DFT results

Q: What does r²SCAN+rVV10 with HSE06 band edges give for R-3m LaSb5O12(10-14) on P2/c ScTaO4(110)?
A: The VBO (LaSb5O12 − ScTaO4) is 0.69 eV and the CBO (LaSb5O12 − ScTaO4) is -0.40 eV.

Task: estimate the r²SCAN+rVV10 with HSE06 band edges result for hexagonal GaN(11-20) on trigonal BaSb2O6(10-12).
Answer: VBO (GaN − BaSb2O6) 2.59 eV and CBO (GaN − BaSb2O6) 0.93 eV

Task: estimate the r²SCAN+rVV10 with HSE06 band edges result for I-4 ZnGa2Se4(001) on P-421m BaTe3(001).
Answer: VBO (ZnGa2Se4 − BaTe3) 0.27 eV and CBO (ZnGa2Se4 − BaTe3) 1.32 eV

Q: What does r²SCAN+rVV10 with dielectric-dependent hybrid r²SCAN band edges give for P-4m2 AlInP2(112) [zincblende (110)] on I-42d AgInS2(110), fit 2 (remark: not checked against measurements)?
A: The VBO (AlInP2 − AgInS2) is 0.34 eV and the CBO (AlInP2 − AgInS2) is 0.96 eV.

Task: estimate the r²SCAN+rVV10 with HSE06 band edges result for cubic GaAs(110) on tetragonal AlInAs2(100) [zincblende (110)] (remark: not checked against measurements).
Answer: VBO (GaAs − AlInAs2) 0.18 eV and CBO (GaAs − AlInAs2) 0.09 eV

Task: estimate the r²SCAN+rVV10 with HSE06 band edges result for tetragonal ZnGeAs2(100) on cubic GaP(100), lattice match 2 (remark: not checked against measurements).
Answer: VBO (ZnGeAs2 − GaP) 0.61 eV and CBO (ZnGeAs2 − GaP) -0.58 eV

Q: What does r²SCAN+rVV10 with HSE06 band edges give for tetragonal TeO2(101) on hexagonal WSe2(0001)?
A: The VBO (TeO2 − WSe2) is -1.90 eV and the CBO (TeO2 − WSe2) is 0.81 eV.

Task: estimate the r²SCAN+rVV10 with HSE06 band edges result for Pmc21 ScAlN2(010) [wurtzite (10-10)] on P4/nmm BaHI(001).
Answer: VBO (ScAlN2 − BaHI) 1.74 eV and CBO (ScAlN2 − BaHI) 2.46 eV

Task: estimate the r²SCAN+rVV10 with HSE06 band edges result for trigonal HfSe2(0001) on wurtz-kesterite Ag2ZnSiS4(010).
Answer: VBO (HfSe2 − Ag2ZnSiS4) 0.34 eV and CBO (HfSe2 − Ag2ZnSiS4) -1.64 eV

Task: estimate the r²SCAN+rVV10 with HSE06 band edges result for β-NaN3(11-20) on trigonal HfS2(0001).
Answer: VBO (NaN3 − HfS2) 0.78 eV and CBO (NaN3 − HfS2) 4.17 eV

Task: estimate the r²SCAN+rVV10 with HSE06 band edges result for hexagonal InGaO3(0001) on zircon-type ZrSiO4(100).
Answer: VBO (InGaO3 − ZrSiO4) -0.34 eV and CBO (InGaO3 − ZrSiO4) -3.53 eV

Q: What does r²SCAN+rVV10 with HSE06 band edges give for orthorhombic Ca3SiO(110) on hexagonal MoS2(0001)?
A: The VBO (Ca3SiO − MoS2) is 1.29 eV and the CBO (Ca3SiO − MoS2) is 0.39 eV.

Q: What does r²SCAN+rVV10 with HSE06 band edges give for brownmillerite Ba2In2O5(100) on orthorhombic BaTiO3(010)?
A: The VBO (Ba2In2O5 − BaTiO3) is 1.68 eV and the CBO (Ba2In2O5 − BaTiO3) is 0.35 eV.

Task: estimate the r²SCAN+rVV10 with HSE06 band edges result for rock-salt CdO(100) on β-In2S3(001).
Answer: VBO (CdO − In2S3) -0.45 eV and CBO (CdO − In2S3) -1.50 eV

Q: What does r²SCAN+rVV10 with HSE06 band edges give for orthorhombic Rh2S3(001) on rhombohedral B6P(10-11)?
A: The VBO (Rh2S3 − B6P) is 1.09 eV and the CBO (Rh2S3 − B6P) is -0.96 eV.

Q: What does r²SCAN+rVV10 with HSE06 band edges give for trigonal PtS2(0001) on orthorhombic SnS(100)?
A: The VBO (PtS2 − SnS) is -0.65 eV and the CBO (PtS2 − SnS) is -0.68 eV.